Simulation summary

Task: estimate the r²SCAN on r²SCAN+rVV10 geometries result for a Si atom (bonded to 4 Br, and to Ir of the surface) of intact adsorbed SiBr4 on clean Ir(111) surface (surface coverage 0.98 nm⁻²) (remark: at best metastable, as a reacted form is lower).
Answer: atoms-in-molecules (AIM) charge on Si in the ground state 1.73 e, final-state partial charge on Si from Bader analysis, including the charge of the core hole 0.80 e and adsorbate Bader electron gain in the core-hole state (overstates charge transfer) 1.16

Task: estimate the r2SCAN meta-GGA result for the Ga_Ge–Si_Ge complex in Ge (germanium) (at the measured lattice, charge -1, atom: Si with 1 Ga at 2.38 Å and 3 Ge at 2.40 Å, part of the defect).
Answer: QTAIM atomic charge of Si in the ground state 0.26 e

Task: estimate the r2SCAN meta-GGA result for Si on Hf's site next to Ta on Hf's site in HfZrO4 [Pc] (polar orthorhombic phase, Hf and Zr in alternate (001) planes, charge -1, atom: Si with 3 O at 1.73 to 1.79 Å, part of the defect).
Answer: QTAIM atomic charge of Si in the ground state 1.92 e

Q: What does r²SCAN on r²SCAN+rVV10 geometries give for a surface Si atom (bonded to Cl, Si and 3 Ge; 2.9 Å below the adsorbate-free surface's top heavy atom) beside intact adsorbed pyridine on Cl-terminated Si₀.₅Ge₀.₅(100)-(2×1) (one Cl per dimer atom) (surface coverage 0.82 nm⁻²) (remark: one random arrangement of the alloy; a bond of the surface opens)?
A: The atoms-in-molecules (AIM) charge on Si in the ground state is 0.82 e and the final-state partial charge on Si from Bader analysis, including the charge of the core hole is -0.38 e.

Q: What does r²SCAN on r²SCAN+rVV10 geometries give for a Si atom (in a molecule with no bond to the surface; bonded to 3 O and C) of intact adsorbed (3-aminopropyl)triethoxysilane on β-Si₃N₄(0001) slab terminated by 6.0 NH₂ and 6.0 NH per square nanometer of surface (surface coverage 0.67 nm⁻²)?
A: The atoms-in-molecules (AIM) charge on Si in the ground state is 3.09 e, the final-state partial charge on Si from Bader analysis, including the charge of the core hole is 2.94 e and the adsorbate Bader electron gain in the core-hole state (overstates charge transfer) is 0.06.

Q: What does r²SCAN on r²SCAN+rVV10 geometries give for a surface Si atom (bonded to 3 Si, and to Sb of the adsorbate; level with the adsorbate-free surface's top heavy atom) beside the adsorbed product of the step Si-H* + SbCl3 → Si-SbCl2* + HCl on H-terminated Si(100)-(2×1) (one H per dimer atom) (surface coverage 0.85 nm⁻²) (remark: the product may have lower forms; less sure, as electrons probably drifted into a level that the hole pulls down)?
A: The final-state partial charge on Si from Bader analysis, including the charge of the core hole is -1.26 e.

Q: What does r²SCAN on r²SCAN+rVV10 geometries give for a Si atom (in Cl5Si2; bonded to 3 Cl and Si) of the adsorbed product of the step O-H* + Si2Cl6 → O-Si(SiCl3)Cl2* + HCl (SiCl3 = trichlorosilyl) on hydroxylated β-Ga₂O₃(010) at a terminal OH coverage of 5.8 nm⁻² and a bridging OH coverage of 5.8 nm⁻² (surface coverage 0.73 nm⁻²) (remark: the product may have lower forms)?
A: The atoms-in-molecules (AIM) charge on Si in the ground state is 1.92 e, the final-state partial charge on Si from Bader analysis, including the charge of the core hole is 1.35 e and the adsorbate Bader electron gain in the core-hole state (overstates charge transfer) is 0.13.

Q: What does r2SCAN meta-GGA give for vacancy-mediated migration of Si in RhAl (rhodium aluminide) [Pm-3m] (substituting for Al, as a complex with a vacant Al site)?
A: The Q_B(Si, TS) from Bader charge analysis is 0.70 e, the magnetic moment of Si at the transition state is 0 μ_B, the defect relaxation volume in the saddle-point configuration is -0.8 Å³, the minimum Si-Rh distance at the transition state is 2.50 Å and the minimum Si-Al distance at the transition state is 2.97 Å.

Q: What does r²SCAN on r²SCAN+rVV10 geometries give for a surface Si atom (bonded to 4 Ti and Si, and to Zr of the adsorbate; 0.1 Å below the adsorbate-free surface's top heavy atom) beside intact adsorbed ZrCp(NMe2)3 on clean C54-TiSi₂(001) (surface coverage 0.64 nm⁻²) (remark: the thin slab distorts; the surface is metastable, as it has a lower form; at best metastable, as a reacted form is lower)?
A: The atoms-in-molecules (AIM) charge on Si in the ground state is -0.82 e and the final-state partial charge on Si from Bader analysis, including the charge of the core hole is -1.26 e.

Task: estimate the r2SCAN meta-GGA result for vacancy-mediated migration of Si in ZrB₂ (zirconium diboride) [P6/mmm] (substituting for Zr, as a complex with a vacant Zr site).
Answer: Bader charge of Si in the lowest-energy configuration 1.28 e, Si magnetic moment in the lowest-energy configuration 0 μ_B, ΔV_rel (ground state) -4.1 Å³ and d_min(Si-B) in the lowest-energy configuration 2.03 Å

Task: estimate the r²SCAN on r²SCAN+rVV10 geometries result for a Si atom (in SiH3; bonded to 3 H, and to N of the surface) of the adsorbed product of the step N-H* + SiH3(NiPr2) → N-SiH3* + HNiPr2 on AlN(10-10) slab with each top Al terminated by a single NH₂ and each top N by a single H (surface coverage 1.08 nm⁻²) (remark: the product may have lower forms).
Answer: atoms-in-molecules (AIM) charge on Si in the ground state 2.73 e, final-state partial charge on Si from Bader analysis, including the charge of the core hole 2.12 e and adsorbate Bader electron gain in the core-hole state (overstates charge transfer) 0.38

Q: What does r2SCAN meta-GGA give for the Al_Si–S_O complex in low quartz (silica) (in the q = +3 charge state)?
A: The Bader charge on a single Si atom at 4.5 Å from the defect centre is 3.21 e.